Formula	Space group	Functional	Mean Bader charge (Ba) [e]	Mean Bader charge (V) [e]	Mean Bader charge (O) [e]
BaV3O8	P-1	r2SCAN+U	1.69	2.27	-1.06